crystal	system	functional	remark	transition level above valence band of SnO (+2/+1) [eV]	transition level below conduction band of SnO (+2/+1) [eV]	transition level above valence band of amorphous Al2O3 (+2/+1) [eV]	transition level below conduction band of amorphous Al2O3 (+2/+1) [eV]	transition level above valence band of SnO (+2/0) [eV]	transition level below conduction band of SnO (+2/0) [eV]
an O vacancy near the interface of amorphous Al2O3 on SnO(001)	0.8 Å into the amorphous Al2O3 from interface 2, at a site bonded to 2 Al	HSE06+D3(BJ)	one site in one model; one charge is only metastable; includes a wider rearrangement of the stack; not converged with the cell's size; a lower structure may be missing; this method missed its lab check	0.33	-0.09	3.70	1.74	-0.02	0.27